Calculated properties

HSE06+D3 predicts that tetragonal pentaerythritol (C5H12O4) (at 2 GPa) has a calculated E_gap of 6.9 eV.
PBEsol predicts that Hg2Sn2STe3 (Pmmm) (on the lattice of Pb2Sn2STe3) has a calculated E_gap of 0.0 eV.
GW (G₀W₀@r2SCAN) predicts that 4H-silicon carbide (P6_3mc) (+4.5% shear strain between [1-100] and [11-20]) has a calculated E_g (direct) of 4.333 eV. As measured, unstrained SiC (3C, F-43m) has a smallest direct gap of 5.8 eV (X5v-X1c critical point transition, assigned with band calculation, reflectivity).
HSEsol predicts that tetragonal MnNi3Pd (I4mm) has a magnetization M of 1.3 μB per atom.
r2SCAN+D3(BJ) predicts that rhombohedral C4Cl3CoO4Ge (R3) (at 1 GPa) (remark: without LO-TO splitting) has a highest-frequency Γ mode without LO–TO splitting of 2176 cm^-1.
HISS gives tetragonal URh2Sn2 (I4/mmm) (remark: not the ground state) a magnetization M of 0.0 μB per atom.
PBEsol predicts that tetragonal W2NbAl5 (I4/mmm) has an incompressibility of 163 GPa.
PBEsol predicts that rhombohedral Rb3K2LiAs2 (R-3m) (on the lattice of Rb3K2LiSb2) has an elastic stiffness constant C33 of 13.79 GPa, an elastic stiffness constant C44 of 3.42 GPa, a Poisson's ratio (Voigt–Reuss–Hill average) of 0.242, a longitudinal sound speed in the polycrystalline material of 2.273 km/s, a v_t (polycrystal) of 1.325 km/s and a θ_D^el of 129.5 K.